First-principles data

r2SCAN run on LiYB4H16 (space group P-42m), neutral H vacancy (site 2 of 3), 44-atom cell, from the pure elements (remark: doubtful: it includes the strain energy of another functional's geometry) finished: defect formation enthalpy ΔHf = 1.78 eV
LDA run on cubic Ti4As3 (space group I-43d, no. 220), V_As⁰, 28-atom host supercell, As-rich regime (remark: doubtful: it includes the strain energy of another functional's geometry) finished: defect formation enthalpy ΔHf = 3.34 eV
PBEsol run on trigonal Nb2MoAl3N6 (space group P3m1, no. 156), H_i⁰, pure-element reservoirs, 48-atom supercell (remark: doubtful: the cells may differ in a second way, such as a distortion that only some of them made, so their differences needn't come from the stated change) finished: defect formation enthalpy ΔHf = -0.57 eV
r2SCAN run on tetragonal Mg3ZrIr4 (space group P4/mmm, no. 123), V_Zr⁰, pure-element reservoirs, 32-atom supercell finished: defect formation enthalpy ΔHf = 6.42 eV
HSE06 run on hexagonal Zr3Ti3Ge2P (space group P-62m, no. 189), V_Ti⁰, pure-element reservoirs, 27-atom supercell (remark: doubtful: it includes the strain energy of another functional's geometry) finished: defect formation enthalpy ΔHf = 3.34 eV
r2SCAN+rVV10+SOC run on rhombohedral Ti2WTa2C5 (space group R3m, no. 160), Ti_W⁰, pure-element reservoirs, 40-atom supercell (remark: doubtful: it includes the strain energy of another functional's geometry) finished: defect formation enthalpy ΔHf = -3.00 eV
r2SCAN run on triclinic In7GaP3As5 (space group P1, no. 1), Ga_As⁰ (site 4 of 5), pure-element reservoirs, 32-atom supercell finished: defect formation enthalpy ΔHf = 2.15 eV
r2SCAN run on tetragonal FeRh4ZnIn2 (space group P4/mmm, no. 123), V_In⁰ (site 1 of 2), pure-element reservoirs, 32-atom supercell finished: defect formation enthalpy ΔHf = 3.19 eV